First-principles data

| compound | symmetry | case | functional | remark | result |
|---|---|---|---|---|---|
| clean (100) surface of MgO following HCl adsorption to a coverage of 8.5 molecules/nm² | - | removal of one surface atom as MgCl2(g), 1.41 nm² surface cell | rev-vdW-DF2//r2SCAN+rVV10 | not checked against measurements; a rebuilt layer, which a real surface needn't reach; an upper bound | lowest removal energy found among the sites, with any ligands supplied by the surface 3.24 eV |
| reaction MoF5* + Si* → MoF4* + SiF* on Si-terminated Mo3Si(110) | - | - | harmonic transition-state theory on RPBE//rev-vdW-DF2 | the path may rise further; only an estimate, as no saddle converged | 200 °C forward rate constant per site at unit coverages, log10(k/s⁻¹) 3.8; 300 °C forward rate constant per site at unit coverages, log10(k/s⁻¹) 5.4; 400 °C forward rate constant per site at unit coverages, log10(k/s⁻¹) 6.5 |
| PCl3 on the bare molybdenum (110) surface | - | coverage 0.89 per nm², reacted: split into P (on Mo) and 3 × Cl (on Mo), 3 P-Cl bonds opened | r2SCAN+rVV10 | - | Bader net charge of the original adsorbate -2.63 e; work function shift upon adsorption -0.01 eV |
| Al(N(CH3)2)2Cp adsorbed on Al-terminated Al3Ti(110) | - | - | rev-vdW-DF2 | - | shortest Al-Al bond length at the adsorbate/surface interface 2.72 Å; nearest surface Ti distance from adsorbate Al 2.87 Å; nearest surface Al distance from adsorbate N 2.04 Å; length of the Al–N bond in the adsorbed state 2.01 Å; largest C-N bond length inside the adsorbate 1.48 Å; length of the Al–C bond in the adsorbed state 2.19 Å |
| non-crystalline In-Ga oxide of metal composition In:Ga = 1:1 | - | Ga atom (neighbours O at 1.83, 1.84 and 1.87 Å; H at 1.98 Å; nearest metal Ga at 2.92 Å; 1.98 Å from the defect) with the most spin in its sphere at an O vacancy holding two H (charge +1; as H2; the missing O was bonded to 3 Ga; nearest metals Ga at 1.8 Å, Ga at 2.2 Å, Ga at 2.3 Å, Ga at 3.3 Å and In at 3.4 Å) | HSE06 on r2SCAN geometries | a learned potential made the glass; it may ionize in a larger cell; this form is never the stable one in HSE06 | local s spin magnetization inside the PAW sphere 0.066 electrons; p-electron spin moment of the atom within its PAW sphere 0.076 electrons; d-orbital spin population in the atom's PAW sphere 0.011 electrons |
| non-crystalline InGaZnO4 | - | O atom (bonded to 1 In and 2 Ga; to 1 In, 2 Ga and 1 Zn without the defect; 2.89 Å from the defect) at an O vacancy holding one H (charge +1; as H on metal; the missing O was bonded to 1 In, 1 Ga and 2 Zn; nearest metals Ga at 1.9 Å, In at 2.3 Å, Zn at 2.6 Å, Zn at 3.1 Å and In at 3.6 Å) | DFT (r2SCAN) | not checked against measurements; a learned potential made the glass; includes a lasting rearrangement of the glass; without the cell's charged background, about 0.2 eV higher per unit of positive charge; with the core hole its sign may differ | initial-state chemical shift of the O 1s binding energy from its mean in the defect-free film -0.01 eV; initial-state O 1s core-level binding energy shift relative to the same atom in the defect-free structure -0.41 eV |
| isolated slab of 10 cation layers cleaved from bulk α-Ga2O3 (corundum, R-3c) along the (0001) plane | - | clean slab, indexed to a 5.0 × 5.0 × 13.4 Å bulk cell | r2SCAN+rVV10 | not checked against measurements | ⟨M–O⟩ bond length of 3-coordinated surface O atoms 1.89 Å; average net atomic charge (Bader) of surface oxygen with 3 cation neighbors -1.26 e |
| gas-phase reaction ZrI4 + HF → ZrFI3 + HI | - | - | CCSD(T)//PBE0-D3(BJ) | not checked against measurements; the barrier from the reactants' complex may be much higher | one-step activation enthalpy at 298 K relative to the separated reactants 17.7 kJ/mol |
| ZrN | Fm-3m | Zr migration by the vacancy mechanism, self-diffusion, rich limits set by the pure elements or spontaneous vacancies, ignoring other compounds | PBEsol on r2SCAN geometries | the same calculation in r2SCAN missed its lab check; diffusion in real samples may be far faster | diffusion activation energy at the equilibrium vacancy concentration under Zr-rich conditions 7.58 eV; diffusion activation energy at the equilibrium vacancy concentration under N-rich conditions 4.61 eV |
| C2H4 adsorbed on fluorinated monoclinic HfO2(001), with 7.6 bridging F per nm² | - | coverage 0.95 per nm², intact | HSE06-D3//r2SCAN+rVV10 | not checked against measurements; one of several forms of this termination; the surface is metastable, as it has a lower form | adsorption energy, negative when adsorption is favourable -0.64 eV |
| amorphous oxide with a metal composition of In:Ga:Zn = 3:1:1 | - | O atom (bonded to 3 In and 1 Ga; 2.82 Å from the defect) at an O vacancy holding one H (charge +1; as H on metal; the missing O was bonded to 2 In and 1 Ga; nearest metals Ga at 1.6 Å, In at 2.2 Å, In at 2.6 Å, In at 3.2 Å and In at 3.6 Å) | HSE06 on r2SCAN geometries | such values missed their lab check; a learned potential made the glass | ¹⁷O quadrupole coupling C_Q (eQV_zz/h) 3.97 MHz |
| MoO(NH)Cl4*-to-MoO(HCl)NCl3* conversion on Mo/N-terminated beta-Mo2N(001) | - | - | optB88-vdW//rev-vdW-DF2 | the same calculation in rev-vdW-DF2 missed its lab check; the barrier may be too low, as DFT didn't follow the whole path | Ea from the adsorbed reactant 1.47 eV |
| MoSi2(110) surface step CNH(a) → CN(a) + H(a) (tetragonal phase, Mo/Si-terminated) | - | - | rev-vdW-DF2 | this method missed its lab check | Ea from the adsorbed reactant 1.18 eV |
| reaction Ru(acac)3(g) + 9 H2O(g) → Ru(s) + 15 CO(g) + 39/2 H2(g) | - | acac: acetylacetonate | ωB97M(2) with measured sublimation enthalpies | the same calculation in ωB97M-V missed its lab check | ΔrH(298 K) 16.72 eV |
| hydroxylated (0001) surface of α-Al2O3 at a bridging OH coverage of 15.3 nm⁻² | - | band of the O-H stretch of hydrogen-bonded OH bonded to two Al (the 3rd highest in wavenumber of 4 such; one mode per cell) at the reacting site before the step O-H* + O-MoF5* → (O)2MoF4* + HF (earlier: MoF6 binds at O-H and loses F as HF), cell area 1.4 nm² | DFT (PBEsol) | - | avg. bond length (stretching bonds) 0.983 Å |
| Cu adatom (single) on Cu(111), top layer Cu_3Co in composition | - | - | DFT (PBEsol) | not checked against measurements; the program warned about an electronic state; the added element's arrangement is assumed | Ed (hopping, easiest direction) 0.191 eV |
| CHCHCHC adsorbed on Al/Sc-terminated Al3Sc(111) | - | - | RPBE//rev-vdW-DF2 | the same calculation in rev-vdW-DF2 missed its lab check | formation energy ΔEf with respect to gaseous CH4 and H2 5.60 eV |
| 3-layer-thick H-MoTe2 film stacked AbA-BaB-AbA | - | bottom-up stacking notation, uppercase anions | r2SCAN+rVV10 | - | interlayer distance between the facing atomic planes of layers 1 and 2 from the bottom 3.528 Å; interlayer distance between the facing atomic planes of layers 2 and 3 from the bottom 3.528 Å |
| amorphous oxide with a metal composition of In:Ga:Zn = 5:1:6 | - | O atom (bonded to 1 In, 1 Ga and 2 Zn at 1.83 to 2.34 Å), quenched sample no. 2, free of defects | LAK on r2SCAN geometries | such values missed their lab check; a learned potential made the glass | ¹⁷O quadrupole coupling C_Q (eQV_zz/h) -1.78 MHz |
| individual cobalt atom on otherwise adsorbate-free silicon (100) with rows of buckled dimers forming a p(2×2) structure | - | no reaction with the surface | r2SCAN+rVV10 | this method missed its lab check; an atom lies within the surface | atomic binding energy to the surface, referenced to the atom in vacuum (positive if bound) 3.85 eV |
| TiN(111) with a mixed O/OH termination (O:OH = 2:1) filling all sites of the next N layer | - | B atom (bonded to 3 F, and to O of the surface) of intact adsorbed BF3, surface coverage 1.08 nm⁻² | r2SCAN ΔSCF on r2SCAN+rVV10 geometries | its lab check passed, but had no case like this; an idealized termination | B 1s XPS peak position on a Fermi-referenced binding-energy scale calibrated with one measured line 194.17 eV |
| amorphous In-Zn oxide (In:Zn = 5:1) | - | O atom (bonded to 3 In; 3.45 Å from the defect) at an O vacancy holding one H (charge +1; as H on metal; the missing O was bonded to 4 In; nearest metals In at 2.0 Å, In at 2.2 Å, In at 2.8 Å, In at 3.0 Å and In at 3.6 Å) | DFT (r2SCAN) | such values missed their lab check; a learned potential made the glass | ¹⁷O quadrupole coupling C_Q (eQV_zz/h) 3.72 MHz; asymmetry parameter of the nuclear quadrupole interaction 0.15 |
| wurtzite Ga0.75Sc0.25N with 4.17% In on the cation sublattice | - | fully relaxed, one Ga34Sc12In2N48 SQS, lowest unconstrained polarization switching pathway found for 48 f.u. | r2SCAN+rVV10 | not checked against measurements | polarization reversal barrier 91.9 meV per formula unit |
| non-crystalline Ga-Zn oxide of metal composition Ga:Zn = 5:1 | - | Ga atom (neighbours O at 1.89, 1.90, 1.92, 2.04 and 2.07 Å; nearest metal Ga at 2.93 Å; 4.33 Å from the defect) at an O vacancy (charge +1; the missing O was bonded to 3 Ga; nearest metals Ga at 1.8 Å, Ga at 2.0 Å, Ga at 2.3 Å, Ga at 3.2 Å and Ga at 3.7 Å) | HSE06 on r2SCAN geometries | a learned potential made the glass; this form is never the stable one in HSE06 | local s spin magnetization inside the PAW sphere 0.003 electrons; p-electron spin moment of the atom within its PAW sphere 0.003 electrons; d-orbital spin population in the atom's PAW sphere 0.001 electrons |